Task: estimate the hybrid DFT (HSE06) result for Fe on Ge's site in rutile GeO2 (space group P42/mnm) (charge -1, spin 5/2, about D2h symmetry, nucleus: Ge with 6 O at 1.83 to 1.92 Å, 3.44 Å from the atom with the most spin, mean of 4 alike) (remark: the isotropic part lacks core polarization).
Answer: ⁷³Ge principal hyperfine coupling constant of smallest magnitude -0.48 MHz, ⁷³Ge hyperfine principal value A_2 (ordered by magnitude) -0.52 MHz and germanium-73 hyperfine interaction along the principal axis of strongest coupling -0.79 MHz

Q: What does hybrid DFT (HSE06) give for the As–vacancy pair (E center) (AsGe–VGe) in alpha-Ge (at the measured lattice, charge -2, spin 1/2, about Cs symmetry, nucleus: Ge with 3 Ge at 2.48 to 2.53 Å, with the most spin, mean of 2 alike) (remark: probably depends on the cell's size; sensitive to the k-mesh; the isotropic part lacks core polarization)?
A: The ⁷³Ge principal hyperfine coupling constant of smallest magnitude is -169 MHz, the ⁷³Ge hyperfine principal value A_2 (ordered by magnitude) is -171 MHz and the germanium-73 hyperfine interaction along the principal axis of strongest coupling is -190 MHz.